DFT-r2SCAN run on AlFe14V in Pm-3m finished: B_0 = 167 GPa
DFT-r2SCAN run on Bi3Sc4Te in Pm-3m finished: theoretical density = 7.25 g/cm³, energy above the convex hull of competing phases = 17 meV atom⁻¹, atomisation energy per atom = 4.11 eV atom⁻¹, N(E_F) = 0.31 per eV per atom
DFT-r2SCAN run on Mn15Ni16Sn in Fm-3m finished: E_form = -0.27 eV atom⁻¹
r2SCAN+rVV10 run on InGaBi2 in I-42d finished: B_0 = 41 GPa
DFT-r2SCAN run on GdTa3O9 in P21/m finished: shear modulus = 93 GPa, tensile modulus = 230 GPa
DFT-PBEsol run on Cr3GeN in P-421m, (001) surface finished: specific surface energy = 1.95 J/m^2
r2SCAN+rVV10 run on AgCuGeTe4Zn in I-4, neutral V_Te, Te-rich regime finished: energy of formation = 1.85 eV
DFT-HSE06 run on Ba4Mn3O10 in Cmce finished: atomic volume = 13.9 Å^3/atom
DFT-r2SCAN run on tungsten in Pm-3n finished: shear modulus = 144 GPa, tensile modulus = 375 GPa; vs expt.: W (Im-3m): shear modulus = 150 GPa (soft), Young's modulus = 400 GPa (bulk)
r2SCAN+rVV10 run on (210) AgTe2 surface in Pa-3 finished: specific surface energy = 0.44 J/m^2
r2SCAN+U run on Fe3CrV4O16 in P2/m, neutral V vacancy finished: total magnetic moment change ΔM upon vacancy formation = 1 Bohr magnetons
G0W0 with spin-orbit coupling run on ordered CaZr0.5Ti0.5GeO5 in P-1 finished: calculated bandgap energy = 5.57 eV